Calculated properties

Compound; Space group; System; Functional; Remark; Result; observed
SrIn₂S₄ (strontium thioindate); No. 66; -; PBE+D3(BJ); doubtful: it includes the strain energy of another functional's geometry; E_f -1.2 eV atom⁻¹; -
ordered KBr₀.₅I₀.₅; No. 123; (110)-oriented surface, 11.9 Å slab; DFT (PBE); -; γ_surf 0.1 J/m²; -
ordered Ge₀.₅Sn₀.₅SiHfN₄; No. 6; -; PET-OMat-S (machine-learned potential); -; E_f -0.8 eV atom⁻¹; -
MgHgZnTe3; P3m1; (11-20) surface, 4.5 Å film; HSE06@PBE; -; calculated direct band gap 2.791 eV; -
Mo (molybdenum); -; (110)-oriented surface, 13.4 Å slab; PW91; doubtful: it includes the strain energy of another functional's geometry; γ_surf 2.9 J/m²; Mo (bcc, Im-3m): mean surface energy 2.2 J/m²
hafnium tungsten aluminum carbide (Hf₃WAl₂C₂); No. 156; neutral Hf vacancy (VHf) (site 2 of 3), 32-atom simulation cell; DFT (PBEsol); -; DOS within ~0.4 eV of E_F 0.462 states/eV per atom; -
ThSbTe; P4/nmm; (100) surface, 4.4 Å film; r2SCAN+SOC; -; calculated bandgap energy 0.0 eV; -
Tl3ClBr2; P-6m2; neutral Tl interstitial, under -2.4% of biaxial strain in the (0001) plane (on the ordered crystal's own axes), 24-atom cell, from the pure elements; DFT (PBE); -; defect formation enthalpy ΔH_f 1.1 eV; -
intermetallic ZrGa₂; No. 65; -; vdW-DF-C09; -; DOS within ~0.2 eV of E_F 0.345 states/eV per atom; -
Y2ScAlN4; R3m; -; PBE0; -; "calculated largest spacing between adjacent energy levels near the Fermi level 1.597 eV; calculated energy separation between the highest filled and lowest empty states 1.597 eV"; -
magnesium copper oxide (Mg₃CuO₄); No. 221; substitutional Fe on the Mg site (FeMg), 1 of 12 replaced; DFT (PBEsol); doubtful; ΔE_sub 3.9 eV; -
Co3PdSi4; R3; -; DFT (PBEsol); -; E_f -0.6 eV atom⁻¹; -
thallium indium aluminum bromide (TlInAl₂Br₈); No. 2; two-dimensional (2D) nanosheet, 2L; rev-vdW-DF2; -; hole conductivity effective mass (directional harmonic mean) 0.862 m0; -
CrSiTe₃ (chromium silicon tritelluride); -; neutral Cr-on-Si antisite (CrSi) in a sheet, 30-atom simulation cell; hybrid DFT (HSE06); doubtful: the step to a band edge, which was taken from another method's bands, may not hold here; "calculated largest spacing between adjacent energy levels near the Fermi level 0.602 eV; calculated energy separation between the highest filled and lowest empty states 0.602 eV"; -
Ge₇C; No. 8; (010)-oriented surface, 3.8 Å slab; DFT (PBEsol); -; E_vac − E_CBM 4.3 eV; -
rutile-type silicon dioxide; -; (110)-oriented surface, 5.9 Å slab; r2SCAN+D4; -; IP 8.5 eV; SiO2 (amorphous): ionisation energy 9.4 eV